## ordered PbZr0.5Ti0.5O3 [Pmm2], biaxial ε∥ = +1.5%, (010) plane
MACE-MPA-0 (machine-learned potential) results
remark: doubtful: it relaxed to a cell whose proportions differ from the given one's by over 8%
energy relative to the unstrained cell: 2.292 meV/atom
mean in-plane stress, positive in tension: 1.600 GPa

## Se (elemental selenium) [P3_121], ε_[0001] = +1%, uniaxial
LDA results
energy relative to the unstrained cell: 0.537 meV/atom
uniaxial stress, positive in tension: 0.739 GPa

## In4Ga2P3As3 [Cm], ε_[001] = -2%, uniaxial
GGA-PBEsol results
energy relative to the unstrained cell: 1.914 meV/atom
uniaxial stress, positive in tension: -1.181 GPa

## cubic perovskite CsCdF3 [Pm-3m], +1.2% shear strain between [001] and [110]
SevenNet-0 (machine-learned potential) results
energy relative to the unstrained cell: 0.172 meV/atom
shear stress: 0.241 GPa

## SnGeO4 [Pmn21], -1.6% biaxial strain in the (001) plane
GGA-PBE results
energy relative to the unstrained cell: 5.470 meV/atom
mean in-plane stress, positive in tension: -4.696 GPa

## ordered Mg0.5Zn0.5O [P3m1], ε_[0001] = +3.6%, uniaxial
LDA results
energy relative to the unstrained cell: 5.815 meV/atom
uniaxial stress, positive in tension: 4.984 GPa

## Pd2Au [Immm], [100]–[010] shear strain: +2.25%
PET-MAD-S 1.6 (machine-learned potential) results
energy relative to the unstrained cell: 1.613 meV/atom
shear stress: 1.430 GPa

## Ga3AsP2O12 [C2], -1.6% biaxial strain in the (001) plane
GGA-PBEsol results
energy relative to the unstrained cell: 1.906 meV/atom
mean in-plane stress, positive in tension: -1.093 GPa

## Ti5C2N3 [R-3m], +1% biaxial strain in the (0001) plane
GFN1-xTB (tight binding) results
energy relative to the unstrained cell: 2.871 meV/atom
mean in-plane stress, positive in tension: 4.248 GPa

## ordered Hf0.5Zr0.5SiO4 [I-4m2], (001) biaxial strain, ε∥ = +4.5%, ε⊥ = 0
SevenNet-l3i5 (machine-learned potential) results
energy relative to the unstrained cell: 52.15 meV/atom
mean in-plane stress, positive in tension: 14.38 GPa

## ordered Hf0.5Zr0.5GeO4 [I-4], (100) biaxial strain, ε∥ = +2%, ε⊥ = 0
MACE-MPA-0 (machine-learned potential) results
energy relative to the unstrained cell: 11.92 meV/atom
mean in-plane stress, positive in tension: 8.497 GPa

## Ge2PbC3, sheet, +2.4% biaxial strain in its plane
PET-MAD-S 1.6 (machine-learned potential) results
energy relative to the unstrained cell: 15.65 meV/atom
mean in-plane stress, positive in tension: 7.653 N/m

## MgZn5O6 [P3m1], ε_[1-100] = +1.5%, uniaxial
rigid-ion Morse (force field) results
energy relative to the unstrained cell: 0.819 meV/atom
uniaxial stress, positive in tension: 1.518 GPa

## monoclinic HfO2 [P21/c], +0.75% biaxial strain in the (001) plane
PET-MAD-S 1.6+D3(BJ) (machine-learned potential) results
energy relative to the unstrained cell: 1.643 meV/atom
mean in-plane stress, positive in tension: 3.102 GPa

## LuAgZnP2 [P3m1], ε_[0001] = -1%, uniaxial
GGA-PBEsol results
energy relative to the unstrained cell: 0.739 meV/atom
uniaxial stress, positive in tension: -1.263 GPa

## C [Fd-3m], +0.5% biaxial strain in the (111) plane
AIREBO (force field) results
energy relative to the unstrained cell: 1.217 meV/atom
mean in-plane stress, positive in tension: 6.837 GPa

## half-Heusler TiCoAs [F-43m], [001]–[110] shear strain: +4.5%
PET-OMAD-S (machine-learned potential) results
energy relative to the unstrained cell: 7.945 meV/atom
shear stress: 3.980 GPa

## FeB-type titanium monoboride, [100]–[001] shear strain: +4.5%
MACE-MPA-0 (machine-learned potential) results
energy relative to the unstrained cell: 8.852 meV/atom
shear stress: 5.997 GPa

## ordered Sr0.5Ca1.5HgSn [P-4m2], ε_[001] = +1.5%, uniaxial
GGA-PBE results
remark: doubtful
energy relative to the unstrained cell: 1.303 meV/atom

## Na6Cl5Br [Cmmm], -1% biaxial strain in the (010) plane
GGA-PBE results
energy relative to the unstrained cell: 1.141 meV/atom
mean in-plane stress, positive in tension: -0.569 GPa

## ordered Hf0.5Zr0.5Se2 [P-3m1], biaxial ε∥ = +0.75%, (0001) plane
PET-OMat-S+D3(BJ) (machine-learned potential) results
energy relative to the unstrained cell: 1.157 meV/atom
mean in-plane stress, positive in tension: 0.999 GPa

## rhombohedral lanthanum aluminum oxide, uniaxial strain ∥ [0001]: +3%, transverse dimensions constant
GGA-PBEsol results
energy relative to the unstrained cell: 11.14 meV/atom
uniaxial stress, positive in tension: 11.08 GPa

## Fe2CoNi5 [Pmmm], -1.6% biaxial strain in the (100) plane
SevenNet-0 (machine-learned potential) results
energy relative to the unstrained cell: 2.759 meV/atom
mean in-plane stress, positive in tension: -2.415 GPa

## ordered NaBiS1.5Se0.5 [Imm2], uniaxial strain ∥ [010]: -3.6%, transverse dimensions constant
PET-OMat-S (machine-learned potential) results
energy relative to the unstrained cell: 13.54 meV/atom
uniaxial stress, positive in tension: -5.259 GPa

## ordered BiSbTe1.5Se1.5, free-standing 2D crystal, under an in-plane biaxial strain of +0.8%
LDA results
energy relative to the unstrained cell: 1.010 meV/atom
mean in-plane stress, positive in tension: 0.666 N/m

## α-lead monoxide, biaxial ε∥ = -1%, (001) plane
r2SCAN+D3(BJ) results
energy relative to the unstrained cell: 1.657 meV/atom
mean in-plane stress, positive in tension: -1.301 GPa

## Cs2HgGeCl6 [Amm2], ε_[001] = +0.75%, uniaxial
PET-OMAD-S (machine-learned potential) results
energy relative to the unstrained cell: 0.124 meV/atom
uniaxial stress, positive in tension: 0.174 GPa

## HfSnSSe3 [P3m1], biaxial ε∥ = -2%, (0001) plane
PBE+D3(BJ) results
energy relative to the unstrained cell: 8.869 meV/atom
mean in-plane stress, positive in tension: -2.917 GPa

## ZrW2 [Fd-3m], biaxial ε∥ = +2.25%, (001) plane
PET-MAD-S 1.6 (machine-learned potential) results
energy relative to the unstrained cell: 16.30 meV/atom
mean in-plane stress, positive in tension: 6.261 GPa

## Ni4Cd3Si3 [Pm], biaxial ε∥ = +1.6%, (100) plane
SevenNet-l3i5 (machine-learned potential) results
energy relative to the unstrained cell: 4.193 meV/atom
mean in-plane stress, positive in tension: 2.752 GPa

## WC-type tantalum mononitride, uniaxial strain ∥ [1-100]: +2.4%, transverse dimensions constant
MACE-MPA-0 (machine-learned potential) results
energy relative to the unstrained cell: 13.05 meV/atom
uniaxial stress, positive in tension: 15.95 GPa

## Zr2NbN3 [I4/mmm], uniaxial strain ∥ [001]: +1.5%, transverse dimensions constant
SevenNet-0 (machine-learned potential) results
energy relative to the unstrained cell: 4.073 meV/atom
uniaxial stress, positive in tension: 7.059 GPa